Calculated properties

Task: estimate the r2SCAN result for Mn3Te4 [C2/m].
Answer: magnetisation 0.82 T and spin polarisation at Fermi level 99 %

Task: estimate the r2SCAN result for Mg8In2Ga [Immm].
Answer: mean Bader charge (Mg) 1.32 e, mean Bader charge (In) -3.55 e and mean Bader charge (Ga) -3.42 e